DFT results

Compound	Space group	Case	Method	Remark	Result
LaBC	I4mm	Lu-on-La substitution, substituted fraction x = 1/8	GGA-PBEsol	-	density of states within about 0.4 eV of the Fermi level 0.341 states/eV per atom
InAuSb2	P3m1	Ga substituting for Au, 1 in 9	GGA-PBEsol	-	density of states within about 0.4 eV of the Fermi level 0.541 states/eV per atom
δ-WN	P-6m2	O substituting for N, under +0.8% of biaxial strain in the (0001) plane, 12.5% O	GGA-PBEsol	-	density of states within about 0.4 eV of the Fermi level 0.485 states/eV per atom
pyrite-type PdSe2	-	-	GGA-PBE	-	density of states within about 0.4 eV of the Fermi level 0.591 states/eV per atom
ordered Ba0.2Sr0.8	R-3m	neutral Sr self-interstitial, 35 atoms per supercell	LAK	-	density of states within about 0.4 eV of the Fermi level 1.120 states/eV per atom
Si4CGe3	R3m	neutral C-on-Si antisite (site 2 of 4), 32-atom cell	r2SCAN meta-GGA	-	density of states within about 0.4 eV of the Fermi level 0.091 states/eV per atom
NiAs-type AuSn	-	neutral antisite Sn on the Au sublattice, 32 atoms per supercell	GGA-PBEsol	-	density of states within about 0.4 eV of the Fermi level 0.379 states/eV per atom
TaC	P6_3mc	neutral C self-interstitial, 36 atoms per supercell	GGA-PBEsol	-	density of states within about 0.4 eV of the Fermi level 0.378 states/eV per atom
Sn2SSeTe2	P3m1	Bi-on-Te substitution (site 2 of 2), x_Bi = 12.5%	PBE+D3(BJ)	-	density of states within about 0.4 eV of the Fermi level 0.454 states/eV per atom
ordered TaAs0.5P0.5	Imm2	-	r2SCAN+SOC	-	density of states within about 0.4 eV of the Fermi level 0.174 states/eV per atom
GeSi3C3Sn	R3m	neutral vacancy on the Si sublattice (site 3 of 3), 32 atoms per supercell	GGA-PBE	-	density of states within about 0.4 eV of the Fermi level 0.141 states/eV per atom
NbMoCSi	P3m1	-	TPSS	doubtful: the average over energy may be far from the value at the Fermi level itself, and can even change the other way	density of states within about 0.4 eV of the Fermi level 0.604 states/eV per atom
NbW2MoSe8	Pmm2	Fe-on-W substitution (site 2 of 2), substituted fraction x = 1/4	GFN1-xTB (tight binding)	-	density of states within about 0.4 eV of the Fermi level 0.278 states/eV per atom
PtSeTe	P3m1	neutral antisite Te on the Se sublattice, 27 atoms per supercell	r2SCAN+D3(BJ)	-	density of states within about 0.4 eV of the Fermi level 0.297 states/eV per atom
TiMoS2Se2	P3m1	neutral antisite Ti on the Mo sublattice, 24 atoms per supercell	DFT-LDA	-	density of states within about 0.4 eV of the Fermi level 0.518 states/eV per atom
W2MoN3	P-6m2	(0001) biaxial strain, ε∥ = +2%	DFT-LDA	-	density of states within about 0.4 eV of the Fermi level 0.541 states/eV per atom
WTiO4	P-42_1m	neutral vacancy on the W sublattice, 24 atoms per supercell	LAK	-	density of states within about 0.4 eV of the Fermi level 0.186 states/eV per atom
AuCuSnBi	Pmm2	Pb-on-Sn substitution (next to 4 Au and 2 Cu), x_Pb = 12.5%	GGA-PBE	-	density of states within about 0.4 eV of the Fermi level 0.388 states/eV per atom
TaMoSe4	P-6m2	-	GGA-PBEsol	-	density of states within about 0.4 eV of the Fermi level 0.367 states/eV per atom
La2H5	I41/amd	F substituting for H (14-fold site), 10% F	MS2	-	density of states within about 0.4 eV of the Fermi level 0.158 states/eV per atom
HfZr3Nb2N6	P-6m2	-	r2SCAN+D3(BJ)-ATM	-	density of states within about 0.4 eV of the Fermi level 0.341 states/eV per atom
Hf4N3	I4/mmm	P-on-N substitution (site 1 of 2), x_P = 16.7%	LAK	-	density of states within about 0.4 eV of the Fermi level 0.421 states/eV per atom
TiAu4	I4/m	V substituting for Ti, 25% V	r2SCAN meta-GGA	-	density of states within about 0.4 eV of the Fermi level 0.471 states/eV per atom; spin polarisation near the Fermi level 15.45 %; net spin moment of the cell 1.842 μB; largest spin moment on one atom 2.234 μB
TaS2	-	isolated sheet	GGA-PBEsol	doubtful	density of states within about 0.4 eV of the Fermi level 0.598 states/eV per atom